First-principles data

RbHSe (space group P21/m) by rSCAN (remark: doubtful: it includes the strain energy of another functional's geometry) -> formation enthalpy -0.8 eV/atom
barium gallium selenide (BaGa$_2$Se$_4$) (space group Cccm) by LDA -> formation enthalpy -1.1 eV/atom
Pd$_3$Cu intermetallic (space group I4/mmm) by HSE06 (remark: doubtful: it includes the strain energy of another functional's geometry) -> formation enthalpy -0.1 eV/atom
Mo$_2$IrAl$_9$ intermetallic (space group P312) by MS-PBEl -> formation enthalpy -0.3 eV/atom
Pt$_2$ZrSSe$_5$ (space group P3m1) by optB88-vdW -> formation enthalpy -0.7 eV/atom
ZrHfAlC (space group P-3m1) by r2SCAN -> formation enthalpy -0.8 eV/atom
titanium carbide (TiC) (space group P$\bar{6}$m2) by LDA -> formation enthalpy -0.3 eV/atom [measured: TiC (Fm-3m): formation enthalpy -0.954 eV/atom (298.15 K, oxygen bomb calorimetry)]
CoPd$_2$In$_2$ intermetallic (space group P3m1) by PET-OMat-S (machine-learned potential) -> formation enthalpy -0.1 eV/atom
lithium vanadium sulfide (LiVS$_3$) (space group Cm) by r2SCAN -> formation enthalpy -1.0 eV/atom
titanium nickel silicide (TiNiSi) (space group C2/m) by LDA (remark: doubtful: it includes the strain energy of another functional's geometry) -> formation enthalpy -0.8 eV/atom
HfAu2Zn (space group P4/mmm) by MACE-MPA-0 (machine-learned potential) -> formation enthalpy -0.4 eV/atom
scandium gallium aluminum oxide (ScGaAl$_2$O$_6$) (space group R3m) by r2SCAN -> formation enthalpy -3.0 eV/atom
lanthanum scandium oxide (La$_3$ScO) (space group Pm$\bar{3}$m) by WC -> formation enthalpy -1.2 eV/atom
Ca3N2 (space group C2/m) by HSE06 -> formation enthalpy -0.7 eV/atom [measured: Ca3N2 (Ia-3): formation enthalpy -103.2 kcal/mol]
La$_3$FeNiAu$_2$ intermetallic (space group Cm) by AM05 (remark: not the ground state; doubtful: it includes the strain energy of another functional's geometry) -> formation enthalpy -0.4 eV/atom
Al$_5$N$_2$As$_3$ (space group Imm2) by MACE-MPA-0 (machine-learned potential) (remark: doubtful: it relaxed to a cell whose proportions differ from the given one's by over 8%) -> formation enthalpy -0.7 eV/atom
LiRbTeF$_6$ (space group P312) by WC -> formation enthalpy -2.5 eV/atom
YAgTe2 (space group P-3m1) by r2SCAN -> formation enthalpy -1.1 eV/atom
Cu4PtAl5 (space group P4/mmm) by PET-MAD-S 1.6 (machine-learned potential) -> formation enthalpy -0.4 eV/atom
TaNbPd$_2$ intermetallic (space group P4/mmm) by HSE06 (remark: doubtful: it includes the strain energy of another functional's geometry) -> formation enthalpy -0.4 eV/atom
InGaAsBi (space group P3m1) by AM05 -> formation enthalpy -0.1 eV/atom
tantalum tungsten molybdenum nitride (TaW$_2$MoN$_4$) (space group Pmm2) by PBEsol -> formation enthalpy -0.6 eV/atom
BaPt$_2$In intermetallic (space group R$\bar{3}$m) by r2SCAN -> formation enthalpy -0.8 eV/atom
hafnium niobium molybdenum carbide (HfNb$_2$MoC$_4$) (space group P2/m) by PET-OMat-S (machine-learned potential) -> formation enthalpy -0.5 eV/atom